crystal  space group  system  functional  remark  result
gaseous RuFCl3⁻  -  quartet, anion of: trichlorofluororuthenium  ωB97X-D3(BJ)  -  ruthenium–fluorine distance 1.886 Å; length of the shortest bond between central Ru and ligand Cl 2.269 Å; longest Ru(center)–Cl(ligand) distance 2.288 Å; Cl-Ru-Cl bond angle (min.) 91 deg; largest Cl–Ru–Cl bond angle 178 deg; minimum bond angle θ(Cl–Ru–F) 89 deg
densified SiO₂ glass  -  one He atom, at the migration bottleneck of one glass model, inside a ring with 8 Si and 8 O members, centred 1.96 Å from the nearest atom before gas insertion, tightest contact 2.23 Å from guest He to host O  r2SCAN+rVV10  the glass is a bond-switching model  site-to-site jump distance across the barrier 3.1 Å; maximum net host-atom displacement Δr_max for the jump 0.2 Å; ΔE‡ for that one hop from the shallower to the deeper site (coarser settings) 0.19 eV; E_TS − E(deeper site) for that single hop at coarser settings 0.32 eV
substitutional N at the O site in amorphous InGaZnO₄ quenched at 270 K/ps  -  O site, original bond lengths Ga–O 1.87 Å, Zn–O 2.03 and 2.05 Å, In–O 2.26 Å, E_F at the CBM, referenced to ½N₂ and ½O₂  DD-PBE0  a learned potential made the glass; not checked against measurements, and a related check on crystals missed; a single hole may be bound too weakly; one site in one model  formation energy in charge state 0 5.01 eV
formation of cyclo[C(CHC)CCCHCHCH]* and H* from cyclo[C(CHCH)CCCHCHCH]* on the Mo(321) facet  -  -  harmonic transition-state theory on rev-vdW-DF2  this method missed its lab check on barriers  log10 of the forward rate constant in s⁻¹ at 200 °C 9.8; log10 of the forward rate constant in s⁻¹ at 300 °C 10.4; log10 of the forward rate constant in s⁻¹ at 400 °C 10.9; log₁₀(k_−1/s⁻¹), reverse step, per site with θ = 1 for each reacting adsorbate, T = 300 °C 5.2
reaction SiH2OC(CH3)(CHC(CH3)(O))* → acac* + SiH2* on Ni/Si-terminated NiSi(010) (axes b < a < c)  -  acac: acetylacetonate  harmonic transition-state theory on rev-vdW-DF2  this method missed its lab check on barriers  log10 of the forward rate constant in s⁻¹ at 200 °C 11.7; log10 of the forward rate constant in s⁻¹ at 300 °C 11.9; log10 of the forward rate constant in s⁻¹ at 400 °C 12.1; log₁₀(k_−1/s⁻¹), reverse step, per site with θ = 1 for each reacting adsorbate, T = 300 °C 7.5
amorphous HfO₂ surface bearing 6.7 OH groups per nm²  -  (2,4-dimethylpentadienyl)(ethylcyclopentadienyl)ruthenium adsorbed, cell footprint 1.19 nm²  rev-vdW-DF2//r2SCAN+rVV10  not checked against measurements; one patch of a glass that a learned potential made  adsorption energy for molecular (undissociated) adsorption, negative if favorable -1.15 eV
interstitial H at the coincidence interface of Al-terminated θ-CuAl2(001) with TiN(001)  -  areal solute density 1/0.72 nm⁻², commensurate 1:4 surface cells, θ = 0°, ε(TiN) = 0.3%, 0.3%  DFT-PBEsol  not checked against measurements; an idealized interface, with no sites tried inside the TiN  E_seg at the most stable site, relative to a bulk CuAl₂ interstitial site (negative = bound) -0.51 eV
unsaturated bond on a Si atom bonded to three C atoms, close to the interface of SiO₂ on 4H-SiC(11̄00)  -  0.2 Å into the 4H-SiC from interface 1, total charge 0, reaction: Si• + H2 → Si-H + H  r2SCAN+rVV10  one path at one site in one model; the end was held apart, and is no minimum; a doubtful saddle; no saddle lies above both ends; the same calculation in HSE06 missed its lab check  reverse reaction barrier 0.00 eV
amorphous indium gallium oxide with an atomic In:Ga ratio of 1:2  -  Ga atom (bonded to 5 O; 3.68 Å from the defect) at interstitial H (charge -1; as a hydroxyl; nearest metals In at 2.6 Å, In at 2.7 Å, Ga at 2.9 Å, Ga at 3.0 Å and Ga at 3.2 Å)  DFT (r2SCAN)  such values missed their lab check; a learned potential made the glass; metals trap two of the electrons, and in HSE06 such forms are almost never as stable as charge +1; includes a lasting rearrangement of the glass  ⁷¹Ga NMR quadrupolar coupling parameter C_Q 15.0 MHz; η (EFG) 0.49
ZrO2  P42/nmc  interstitial Al  DFT (r2SCAN)  -  r_min(Al–O), charge state q = +3 1.85 Å; r_min(Al–O), charge state q = +2 1.83 Å; r_min(Al–O), charge state q = +1 1.80 Å
polar orthorhombic (Pca21) ZrO2 with Y on 12.5% of the cation sites and Mo on 6.25% of the cation sites  -  stress-free, one quasi-random Zr26Y4Mo2O64 cell, single domain, axis 1 the long one and 3 along the polarization as counted from fluorite  DFT (r2SCAN)  not checked against measurements; uncertain, as one strain is very soft  piezoelectric strain constant d33 -3.1 pm/V; piezoelectric strain constant d31 -8.3 pm/V; piezoelectric strain constant d32 -3.0 pm/V; piezoelectric strain constant d15 -6.2 pm/V; piezoelectric strain constant d24 8.5 pm/V
the reaction CH3C(CH)C(CH2)CH2* → CH3C(C)C(CH2)CH2* + H* on Al-terminated RuAl(100)  -  -  harmonic transition-state theory on r2SCAN+rVV10//rev-vdW-DF2  the same calculation in rev-vdW-DF2 missed its lab check on barriers  log10 of the forward rate constant in s⁻¹ at 200 °C -2.6; log10 of the forward rate constant in s⁻¹ at 300 °C 0.1; log10 of the forward rate constant in s⁻¹ at 400 °C 2.0; log₁₀(k_−1/s⁻¹), reverse step, per site with θ = 1 for each reacting adsorbate, T = 300 °C 7.1
the gas-phase reaction InMe2(NEt2) → InHMe2 + EtN=CHMe  -  -  PBE0-D3(BJ)  not checked against measurements  ΔH_298K for the reaction 95.5 kJ mol⁻¹; entropy of reaction, ΔS_rxn (T = 298 K, P = 1 bar) 181 J/(mol K)
ion-pair production in the gas phase (e + V(SH)₂ → V(SH)⁺ + SH⁻ + e)  -  -  B2GP-PLYP-D3(BJ)//ωB97X-D3(BJ)  not checked against measurements  thermodynamic energy threshold E_thr at 0 K 8.24 eV
free-standing wurtzite (P6_3mc) AlN(0001) slab with 3 cation layers  -  2×2 supercell, 3 OH⁻ adsorbed on the positive surface and as many H⁺ on the negative surface per 33 Å² cell  HSE06 on r2SCAN+rVV10 geometries  not checked against measurements  E_surf (mean of both faces, relative to the crystal and free H2O at 0 K) -0.07 J/m²; energy above the bulk hexagonal wurtzite phase (P63mc) plus free H₂O at 0 K -24.1 meV per cation
clean (001) surface of monoclinic WO₃  -  ordered monolayer of the thiol C4H10S (R-SH → RS* + H*, R = butyl, H* on a surface anion), 1.84 molecules per square nanometre, with 1 in the computational cell  rev-vdW-DF2  protons moved, so the layer isn't quite the equation's product  number of gauche dihedrals in the tail chains 0 per cell; average number of bonds between adsorbate and surface, N_b 1 per molecule; bond length between the molecule's anchoring S atom and the substrate W 2.86 Å
neutral B atom interacting with a neutral Ga atom in vacuum  -  energies in the center-of-mass system, classical scattering by the repulsive branch of the lowest state identified  scalar-relativistic Hartree-Fock  not checked against measurements  transport cross section at 100 eV 2.04 Å²; transport cross section at 300 eV 1.08 Å²; transport cross section at 1000 eV 0.487 Å²; transport cross section at 3000 eV 0.193 Å²
La on Ti's site in a stack of monoclinic HfO₂(001) between Ti₃AlC(001) electrodes  -  first atomic layer on the electrode side of interface 1, site bound to 4 Al, 1 C and 1 O, 7.5×10¹³ defects/cm²  hybrid DFT (HSE06)  one site in one model; run without spin; a hybrid's energy for a metal is a doubtful reference; not checked against measurements  defect formation energy at the Fermi energy of the electrode relative to double-hcp lanthanum and hcp titanium 0.65 eV
InAl7N8  Cm  Na on In's site, an ordered alloy  DD-RSH-CAM  this charge state isn't settled  r_min(Na–N), charge state q = -2 2.14 Å; Na displacement from the ideal lattice site, charge state -2 0.01 Å
NH₂/NH-terminated β-Si₃N₄(0001) (6.0 NH₂/nm², 6.0 NH/nm²)  -  etch step (*N)2(*NH)SiH + HF(g) + H2O(g) → (*N)2SiHF···*NH2 + H2O(g) (HF adding across the Si-N back bond (to *NH), with H2O as the proton's relay), computational cell spanning 1.50 nm² in the surface plane  r2SCAN+rVV10  not checked against measurements  co-adsorption energy of the two reactant molecules (negative if bound) -1.20 eV; reaction energy ΔE_r (free reactants → free products) -0.09 eV; E(adsorbed products) − E(separated reactants) -0.76 eV; desorption energy of the gas-phase product 0.68 eV
antipolar orthorhombic (Pbca) HfO2 with Co on 3.12% of the cation sites and compensating vacancies on 1.56% of the O sites  -  stress-free, one quasi-random Hf31CoO63 cell  r2SCAN+rVV10  -  V/N_cation 32.87 Å³; total magnetization of the cell, spin only, initialized ferromagnetically 3 μB
acidic Ge–O hydrolysis (cluster: Ge(OH)₂F-OGe(OH)₃, model for: GeO₂, etchant: aq. H₃O⁺)  -  3 additional explicit water molecules, 1 M etchant, associative mechanism  ωB97M-V/C-PCM//B3LYP-D4  this method missed its lab check; probably too high, as the hydronium must stay beside the bond  ΔG‡ at 25 °C (maximum rise in G from the reactants or any prior minimum) 61.0 kJ mol⁻¹; log₁₀(k_TST/s⁻¹) per bond (25 °C, [etchant] = 1 M) 2.1
gaseous Mo(CO)2(NH3)  -  name: amminedicarbonylmolybdenum  binary-encounter-Bethe (BEB) theory on Hartree-Fock orbitals with an ωB97M-V threshold  not checked against measurements; Hartree-Fock's electronic state may differ from DFT's; a ground state's spin is unsure  8 eV total electron ionisation (EI) cross-section 0.942 Å²; 10 eV total electron ionisation (EI) cross-section 2.44 Å²; 12 eV total electron ionisation (EI) cross-section 3.70 Å²; 15 eV total electron ionisation (EI) cross-section 5.20 Å²; 20 eV total electron ionisation (EI) cross-section 8.15 Å²; 30 eV total electron ionisation (EI) cross-section 12.5 Å²
gaseous Al(CF3)  -  name: (trifluoromethyl)aluminium  ωB97M-V//ωB97X-D3(BJ)  not checked against measurements  vertical electron affinity EA_v 0.42 eV; adiabatic EA 0.51 eV; anion vertical detachment energy 0.55 eV
product-side complex on the gas-phase ligand-exchange pathway from InF₃ + Al(CH₃)₂Cl to InClF₂ + Al(CH₃)₂F  -  spin multiplicity 1  ωB97X-D3(BJ)  -  Al–F separation for the bond created by the reaction 1.66 Å; Al–F Mayer BO (bond made in the reaction) 1.10
amorphous In-Ga-Zn oxide (In:Ga:Zn = 4:1:1)  -  In atom (bonded to 4 O; 3.28 Å from the defect) at an O vacancy holding one H (charge -1; as H on metal; the missing O was bonded to 2 In, 1 Ga and 1 Zn; nearest metals Zn at 1.8 Å, In at 1.8 Å, Zn at 2.5 Å, In at 2.7 Å and In at 3.5 Å)  DFT (r2SCAN)  not checked against measurements; a learned potential made the glass; it may ionize in a larger cell; metals trap two of the electrons, and in HSE06 such forms are almost never as stable as charge +1; without the cell's charged background, about 0.2 eV higher per unit of positive charge; with the core hole its sign may differ  In 1s XPS binding energy shift (initial-state approximation) referenced to the mean of all In sites in the defect-free film 0.36 eV; initial-state In 1s core-level shift (CLS) from the same atom's binding energy in the pristine structure -0.01 eV
tetragonal (P4mm) BaTiO₃(001) sandwiched between short-circuited V(001) electrodes  -  17 cation planes thick, ending in BaO, bcc V strained to fit the film, abrupt single-domain model, polarity named as it started, at the interface that the polarization points toward  r2SCAN+rVV10  not checked against measurements; the electrode is strained by up to 5.9%; the film lost most of its polarization as it relaxed  height of the first electrode layer above the film's outermost cations 2.61 Å; electrode rumpling (first atomic layer) 0.55 Å; net charge of the nearer electrode half by Bader partitioning, normalised to interface area 2.21 e/nm²; ⟨q_Bader⟩ of the film's outermost O atoms -1.30 e; max. height of film O above the film's terminating cation layer 0.52 Å
NbN  P-6m2  Co on Nb's site  PBEsol on r2SCAN geometries  not checked against measurements  defect formation energy of dissolved Co, chemical potentials fixed by bulk Co and bulk Nb 3.52 eV
Ni2H  P-3m1  -  optB88-vdW//rev-vdW-DF2  only collinear orders in a small cell were searched  total magnetic moment per formula unit 0.27 μB; highest magnetic moment on any atom 0.13 μB
gaseous Mo(NMe2)3⁺  -  triplet, cation of: tris(dimethylamido)molybdenum  B2GP-PLYP-D3(BJ)//ωB97X-D3(BJ)  a ground state's spin is unsure  electronic energy difference (singlet minus triplet) 0.05 eV
a-InGaZnO (In:Ga:Zn = 2:1:1)  -  O atom (bonded to 3 In and 1 Zn; 3.62 Å from the defect) at an O vacancy (charge +2; the missing O was bonded to 1 In, 1 Ga and 1 Zn; nearest metals Ga at 2.1 Å, Zn at 2.1 Å, In at 2.3 Å, In at 3.7 Å and In at 3.8 Å)  LAK on r2SCAN geometries  such values missed their lab check; a learned potential made the glass  C_Q(¹⁷O) 2.93 MHz
e + OsOCl₄ → O + OsCl₄+ + 2e (dissociative ionization, gas phase)  -  -  r2SCAN-D4//ωB97X-D3(BJ)  not checked against measurements  thermodynamic energy threshold E_thr at 0 K 13.63 eV